First-principles data

Al₃Fe [Pm3̄m, no. 221], -3.6% biaxial strain in the (110) plane | rev-vdW-DF2 (remark: doubtful) | density of states N(E) averaged over approximately E_F ± 0.2 eV 0.713 states/eV per atom | mean Fermi velocity ⟨v_F⟩ 3.630 10⁵ m/s | E_strain 29.77 meV atom⁻¹ | ⟨σ_∥⟩ (tension positive) -9.961 GPa
C₄NbWZr₂ [C2/m, no. 12], +1.2% uniaxial strain along [100] | PBE | density of states N(E) averaged over approximately E_F ± 0.2 eV 0.323 states/eV per atom
Mg₂SSn₂Te₃ [Pmmm, no. 47], +4.5% biaxial strain in the (001) plane, other dimensions held | PBE | density of states N(E) averaged over approximately E_F ± 0.2 eV 0.089 states/eV per atom
Ta2Nb3C5 [Immm], -0.75% uniaxial strain along [100] | r2SCAN | density of states N(E) averaged over approximately E_F ± 0.2 eV 0.322 states/eV per atom | E_strain 1.089 meV atom⁻¹ | axial stress under uniaxial loading (tensile positive) -4.018 GPa